Calculations on N(O)-N(O) in β-gallium oxide (0 charge state, on the oxygen site with 3 gallium neighbors between 1.84 and 1.94 Å) with r2SCAN meta-GGA yield an average Bader charge of 4 Ga atoms 2.3 Å from the defect center of 1.83 e, an average Bader charge of 2 Ga atoms 2.4 Å from the defect center of 1.94 e, an average Bader charge of 4 O atoms 2.7 Å from the defect center of -1.31 e, an average Bader charge of 4 O atoms 3.6 Å from the defect center of -1.30 e, a Q_O (Bader, single atom at r = 3.9 Å from the defect centre) of -1.30 e and a Q_Ga (Bader, single atom at r = 4.4 Å from the defect centre) of 2.00 e.
Calculations on Mo(i) in zinc-blende gallium arsenide (charge 0, atom: Ga with 4 As at 2.41 to 2.50 Å and 1 Mo at 2.56 Å, 2.6 Å from the defect) with r2SCAN meta-GGA yield a ground-state partial charge on gallium from Bader analysis of 0.60 e and a Ga Bader charge variation ΔQ with respect to the perfect lattice of -0.07 e.
With r2SCAN meta-GGA, we obtain for Vac(As)-H(i) in CuAu-I ordered As2GaIn (In and Ga in alternate (001) planes (the real alloy is mostly random), charge +2, atom: Ga with 3 As at 2.40 to 2.41 Å, 3.1 Å from the defect) a ground-state partial charge on gallium from Bader analysis of 0.63 e and a Ga Bader charge variation ΔQ with respect to the perfect lattice of -0.05 e.
With r2SCAN meta-GGA, we obtain for O(N)-H(i) in alpha-gallium nitride (in the q = 0 charge state) an average Bader charge of 2 Ga atoms 1.6 Å from the defect center of 1.63 e, an average Bader charge of 2 Ga atoms 2.7 Å from the defect center of 1.67 e, an average Bader charge of 4 N atoms 2.7 Å from the defect center of -1.60 e, a Q_Ga (Bader, single atom at r = 2.8 Å from the defect centre) of 1.62 e, a Q_Ga (Bader, single atom at r = 2.9 Å from the defect centre) of 1.64 e and a Q_N (Bader, single atom at r = 3.3 Å from the defect centre) of -1.61 e.
With r2SCAN on r2SCAN+rVV10 geometries, we obtain for a Ga atom (in CH3Ga; bonded to C, and to 3 O of the surface) of reacted GaMe3 (split into CH3Ga (on O) and 2 × CH3 (on Al)) on pristine α-Al2O3(0001) (adsorption density 0.73 nm⁻²) (remark: other products may be lower) an initial-state Bader charge of Ga (no core hole) of 1.62 e, an atoms-in-molecules (AIM) charge on Ga with the core vacancy present and its charge counted of 1.95 e and a Bader electrons gained by the adsorbate upon core-hole creation (overestimates the charge transfer) of 0.33.
With r2SCAN meta-GGA, we obtain for an interstitial Ga atom in amorphous hydrogenated silicon carbonitride, a-SiCN:H, containing 39 at.% H (charge state q = +3, lowest-energy site per supercell, averaged over supercells) (remark: the glass is a bond-switching model) a Bader charge of Ga of 1.54 e and a total spin magnetic moment of 0 μB.
With r2SCAN on r2SCAN+rVV10 geometries, we obtain for a Ga atom (bonded to 3 C, and to Si and Ti of the surface) of intact adsorbed GaEt3 on bare C54-TiSi2(001) (coverage 0.64 per nm²) (remark: the thin slab distorts; the surface is metastable, as it has a lower form; at best metastable, as a reacted form is lower) an initial-state Bader charge of Ga (no core hole) of 0.98 e, an atoms-in-molecules (AIM) charge on Ga with the core vacancy present and its charge counted of 0.97 e and a Bader electrons gained by the adsorbate upon core-hole creation (overestimates the charge transfer) of 0.80.
With r2SCAN meta-GGA, we obtain for F on O's site next to N on O's site in InGaZnO4 (P2/m) (Ga and Zn ordered in rows, charge 0, on the O site with 2 Ga at 1.88 to 2.15 Å and 2 Zn at 1.97 Å and the O site with 2 Ga at 1.89 to 1.90 Å and 2 Zn at 1.99 to 2.34 Å, atom: Ga with 1 N at 1.90 Å and 4 O at 1.90 to 2.32 Å, 1.9 Å from the defect) a ground-state partial charge on gallium from Bader analysis of 1.83 e and a Ga Bader charge variation ΔQ with respect to the perfect lattice of -0.10 e.
Calculations on interstitial Ga in borosilicate glass at 4 B : 15 Si (charge state q = +3, lowest-energy site per supercell, averaged over supercells) with r2SCAN meta-GGA (remark: the glass is a bond-switching model) yield a Bader charge of Ga of 2.03 e and a total spin magnetic moment of 0 μB.
Calculations on an extra Ga atom in amorphous WN (relaxed from the largest voids, mean over sites) with r2SCAN meta-GGA (remark: a learned potential made the glass) yield a QTAIM charge of Ga at the saddle point of the hop with the smallest migration barrier of 0.76 e, an atomic volume of Ga from Bader analysis, saddle point of the easiest hop of 12.6 Å³, a m_Ga at the transition state (TS) of the lowest-barrier hop of 0.0 μB and a nearest-neighbor distance of Ga at the saddle point of the lowest-barrier hop of 2.05 Å.
With r2SCAN meta-GGA, we obtain for Ga on Si's site at the coherent twin boundary on (111) in SiC (F-43m) (a rotation twin, charge -1) a QTAIM charge of Ga in the site adjacent to the fault plane of 1.31 e, a nearest-neighbour distance of Ga at the site closest to the fault plane of 1.997 Å, a net atomic charge of Ga from Bader analysis, far from the fault of 1.31 e and a shortest bond length of Ga in the bulk-like region away from the fault of 1.996 Å.
With r2SCAN meta-GGA, we obtain for C(Si)-Ga(Si) in α-quartz silica (charge -1, atom: Ga with 4 O at 1.81 to 1.85 Å, part of the defect) a ground-state partial charge on gallium from Bader analysis of 2.01 e.
With r2SCAN meta-GGA, we obtain for an extra Ga atom in amorphous InGaZnO4 (charge +3, mean over cells' lowest sites) (remark: a learned potential made the glass) a Bader charge of Ga of 1.93 e and a total spin magnetic moment of 0 μB.
Calculations on an Ga atom inserted into amorphous AlN (in charge state +1, mean value across supercells) with r2SCAN meta-GGA (remark: a learned potential made the glass; charge or spin leaves the guest in some cells) yield a Q_Bader(Ga) at the saddle point of the migration path of 0.78 e, a total magnetic moment at the transition state of migration of 0 μB, a d_NN(Ga) at the migration transition state of 1.94 Å and a transition-state strain energy of the glass matrix for migration of 4.14 eV.
With r2SCAN on r2SCAN+rVV10 geometries, we obtain for a Ga atom (bonded to 3 C) of gaseous triisopropylgallium (Ga(iPr)3) (gas phase, single molecule) an initial-state Bader charge of Ga (no core hole) of 1.19 e and an atoms-in-molecules (AIM) charge on Ga with the core vacancy present and its charge counted of 1.41 e.
With r2SCAN meta-GGA, we obtain for Ga(Ag) in Ag (silver) (Fm-3m) (supercell size: 108 sites) a Bader charge on Ga of 0.27 e, a nearest Ga–Ag separation of 2.89 Å, a displacement of Ga from the ideal lattice site of 0.00 Å, a nearest-neighbour coordination of gallium of 12, a relaxation volume ΔV_rel of -2.1 Å³ and an isotropic part of the elastic dipole tensor of -1.4 eV.
Calculations on one gallium atom on a suspended hexagonal BN single layer containing a double vacancy (relaxed adsorption geometry) with r2SCAN+rVV10 yield a Bader charge of Ga of 1.09 e, a site-projected moment of Ga (Hirshfeld scheme) of 0.23 μB, a total spin magnetic moment of 1 μB, a closest Ga–N distance of 1.84 Å and a closest Ga–B distance of 2.14 Å.